First-principles data

Compound	Symmetry	System	Theory	Result
trigonal ordered Mg<sub>0.25</sub>Zn<sub>0.75</sub>S	P3m1, No. 156	neutral Cu at an interstitial site, 32-atom simulation cell, with respect to the elemental phases	DFT (PBE)	E<sub>form</sub> 2.78 eV
CoNiSnSi	P4mm	-	DFT-LDA	E<sub>f</sub> -0.21 eV/atom